Calculated properties

r2SCAN run on Lu4Hf3O12 [P-1] finished: formation energy per atom = -3.9 eV/atom
r2SCAN run on Hf2SSe3, sheet finished: a = 3.745 Å, unit cell dimension b = 12.95 Å, height difference Δz between the highest and lowest atoms = 3.217 Å
HISS run on SrCaO4 [C2/m] finished: effective mass of electrons = 0.65 m_0
r2SCAN run on Sr3Ga3Ge2TaO14 [P321], neutral Sr vacancy, 46-atom cell finished: total spin magnetic moment of the cell = 2 μB, maximum spin magnetic moment on a single atom = 0.442 μB
r2SCAN+SOC run on HgZnTe2 [P1], neutral zinc self-interstitial, 24-atom supercell, referenced to the pure elements (remark: doubtful: it includes the strain energy of another functional's geometry) finished: E_form = 0.7 eV
HSE06+D3(BJ) run on TaMo3Se8 [Imm2], bismuth dopant on a molybdenum site (site 2 of 2), 1/6 substitution finished: density of electronic states g(E) within roughly 0.4 eV on either side of the Fermi level = 0.333 states/eV per atom
HSE06 run on Pt2Zn4AlSi (11-20) surface [P-6m2], 6.3 Å thick film finished: theoretical bandgap = 0.0 eV
HSE06 run on In3Ga3P4Sb2 [P1], neutral Sb-on-Ga antisite (next to 1 In, 1 P and 2 Sb), 36-atom cell, from the pure elements (remark: doubtful: it includes the strain energy of another functional's geometry) finished: E_form = 1.4 eV
WC run on Sc3NiC4 [Immm] finished: density of electronic states g(E) within roughly 0.2 eV on either side of the Fermi level = 0.294 states/eV per atom
HSE06 run on HfTi3Pd2 (110) surface [P4mm], 6.6 Å thick film finished: density of electronic states g(E) within roughly 0.2 eV on either side of the Fermi level = 0.580 states/eV per atom
GW (G0W0 from r2SCAN) run on Ga3PAs2 [C2] finished: theoretical smallest direct gap = 1.987 eV
SCAN run on CsH [P6_3/mmc] finished: theoretical largest energy gap near the Fermi level = 2.521 eV, theoretical E_gap (HOMO-LUMO) = 2.521 eV [experiment: CsH (Fm-3m): band gap 4.4 eV (at zero pressure)]
mBEEF run on SrZn2F6 [P-31m], neutral F vacancy, 27-atom cell finished: total spin magnetic moment of the cell = 1 μB, maximum spin magnetic moment on a single atom = 0.147 μB
rVV10 run on IrSF [R3m], I substituting for S, 1 in 16 finished: total spin magnetic moment of the cell = 0.991 μB, maximum spin magnetic moment on a single atom = 0.135 μB
PBEsol run on MgGa (11-20) surface [P-6m2], 9.5 Å thick film (remark: doubtful) finished: density of electronic states g(E) within roughly 0.2 eV on either side of the Fermi level = 0.420 states/eV per atom
BLYP run on Rh2Zn4GeSi [P-6m2], Au substituting for Rh (next to 3 Ge and 8 Zn), 1 in 8 finished: density of electronic states g(E) within roughly 0.4 eV on either side of the Fermi level = 0.192 states/eV per atom
HSE06 run on Sr2PtZn3Ge4 [P-4m2], neutral platinum-on-germanium antisite (site 1 of 3), 30-atom supercell, referenced to the pure elements (remark: doubtful: it includes the strain energy of another functional's geometry) finished: E_form = -1.0 eV
rSCAN run on Cd6HgS4Se3 [R3m], neutral sulfur self-interstitial, 42-atom supercell, referenced to the pure elements (remark: doubtful: it includes the strain energy of another functional's geometry) finished: E_form = 1.3 eV
LDA run on AgCd [Pm-3m], (110) surface, 11.7 Å film finished: theoretical bandgap = 0.0 eV [experiment: bulk AgCd (Pm-3m): band gap 0 eV (metallic, no gap)]
PET-MAD-S 1.6 (machine-learned potential) run on La3Pt2Si4 [C2/m], neutral platinum-on-silicon antisite (next to 2 Pt and 1 Si), 27-atom supercell, referenced to the pure elements finished: E_form = 0.1 eV
r2SCAN run on UIrSn (10-10) surface [P-62m], 12.6 Å thick film finished: density of electronic states g(E) within roughly 0.2 eV on either side of the Fermi level = 0.825 states/eV per atom, DOS spin polarization near EF = 28.18 %, maximum spin magnetic moment on a single atom = 2.197 μB
r2SCAN+D3(BJ)+SOC run on CuGe2P3 [Cc], neutral phosphorus vacancy (site 3 of 3), 36-atom supercell, referenced to the pure elements (remark: doubtful: it includes the strain energy of another functional's geometry) finished: E_form = 2.2 eV
PBEsol run on Re3PtFe4 [Fmm2] finished: volumetric mass density = 16.61 g/cm^3, average nearest-neighbor distance = 2.526 Å, a = 5.272 Å, unit cell dimension b = 8.283 Å, length of lattice vector c = 8.950 Å, average distance from Re to its 12 nearest neighbors = 2.593 Å
HSE06 run on Y3Se2 (11-20) surface [R-3c], 13.7 Å thick film finished: theoretical bandgap = 0.0 eV